First-principles data

## CaLaZnIn [F-43m], Ga substituting for In, 1 in 8
hybrid DFT (HSE06) results
density of states within about 0.4 eV of the Fermi energy: 0.443 states/eV per atom

## Hf2TiPd2Ni2Sb4 [P1], Cu substituting for Ni (site 1 of 2), 1 in 6
DFT-PBEsol results
density of states within about 0.4 eV of the Fermi energy: 0.437 states/eV per atom

## TaSnS3Se [P3m1], neutral S vacancy (site 1 of 3), 24-atom cell
DFT (LDA) results
density of states within about 0.4 eV of the Fermi energy: 0.274 states/eV per atom

## SrAgAl3Ga3 [P4mm]
rMS-RPBEl results
density of states within about 0.4 eV of the Fermi energy: 0.265 states/eV per atom
enthalpy of mixing ΔH_mix from the P4/mmm end members SrAgAl6 and SrAgGa6: -10.95 meV per atom

## Zr3SiC [Cmcm], As-on-Si substitution (AsSi), with 16.7% arsenic
hybrid DFT (HSE06) results
density of states within about 0.4 eV of the Fermi energy: 0.423 states/eV per atom

## SnSi15 [P3m1], neutral native Si interstitial (Si_i), periodic cell with 64 atoms
DFT-PBEsol results
remark: doubtful: a label or description may not fit the structure that was computed
density of states within about 0.4 eV of the Fermi energy: 0.102 states/eV per atom

## BaIrP [P2_13]
DFT (r2SCAN) results
density of states within about 0.4 eV of the Fermi energy: 0.295 states/eV per atom

## Ru2FeAl [P4/mmm]
DFT-PBEsol results
density of states within about 0.4 eV of the Fermi energy: 0.711 states/eV per atom
spin polarization near the Fermi level: -1.18 %
largest atomic spin magnetic moment: 2.514 Bohr magnetons

## Ta5Al3 [Fmmm], neutral B at an interstitial site (B_i), periodic cell with 32 atoms
DFT (r2SCAN) results
density of states within about 0.4 eV of the Fermi energy: 0.456 states/eV per atom

## YPd4Zn8 [C2/m]
SOGGA results
density of states within about 0.4 eV of the Fermi energy: 0.441 states/eV per atom

## Li2IrCl6 [R-3], S-on-Cl substitution (SCl), with 4.17% sulfur
DFT (r2SCAN) results
remark: doubtful
density of states within about 0.4 eV of the Fermi energy: 0.365 states/eV per atom
spin polarization near the Fermi level: -51.75 %
net spin magnetization integrated over the cell: 1 Bohr magnetons
largest atomic spin magnetic moment: 0.650 Bohr magnetons

## Ca2CuGa3Al4 [P-4m2], neutral vacant Ca site (VCa), periodic cell with 30 atoms
DFT-PBEsol results
density of states within about 0.4 eV of the Fermi energy: 0.308 states/eV per atom

## Hf2TaSnS8 [P3m1], Sb-on-Hf substitution (SbHf) (site 2 of 2), 1/8 substitution
rVV10 results
density of states within about 0.4 eV of the Fermi energy: 0.221 states/eV per atom

## Au7Zn [Fm-3m], Li-on-Zn substitution (LiZn), 1/4 substitution
DFT-PBEsol results
density of states within about 0.4 eV of the Fermi energy: 0.307 states/eV per atom

## RhIn5 [Pmma]
r2SCAN+SOC results
density of states within about 0.4 eV of the Fermi energy: 0.340 states/eV per atom

## NiSi2 [Fm-3m], Ti-on-Si substitution (TiSi), 1/16 substitution
DFT (r2SCAN) results
density of states within about 0.4 eV of the Fermi energy: 0.277 states/eV per atom

## MgZrIn6 [P4/mmm], Ag substituting for Mg, 1 in 4
DFT (r2SCAN) results
density of states within about 0.4 eV of the Fermi energy: 0.439 states/eV per atom

## Ag5Al [Pmmn]
DFT-PBEsol results
remark: doubtful
density of states within about 0.4 eV of the Fermi energy: 0.310 states/eV per atom

## Ru7Ni3 [P-6m2]
DFT-PBEsol results
density of states within about 0.4 eV of the Fermi energy: 1.135 states/eV per atom
spin polarization near the Fermi level: -16.09 %
Hill shear modulus: 152.4 GPa
modulus of elasticity (Hill average): 390.4 GPa
elastic stiffness coefficient c11: 532.0 GPa
elastic stiffness coefficient c12: 202.1 GPa

## TiTaCr4 [F-43m]
LAK results
density of states within about 0.4 eV of the Fermi energy: 0.594 states/eV per atom

## Ir3RhAl4 [I4/mmm]
HSE12 results
density of states within about 0.4 eV of the Fermi energy: 0.206 states/eV per atom

## TaGe2 [P3_112], neutral vacant Ta site (VTa), periodic cell with 27 atoms
SOGGA results
density of states within about 0.4 eV of the Fermi energy: 0.329 states/eV per atom

## V3B2 [P4/mbm], Ag-on-vanadium substitution (Ag_V) (6-fold site), 1/18 substitution
DFT (r2SCAN) results
density of states within about 0.4 eV of the Fermi energy: 0.417 states/eV per atom

## Pt5NiCu6 [Immm]
MS-PBEl results
density of states within about 0.4 eV of the Fermi energy: 1.167 states/eV per atom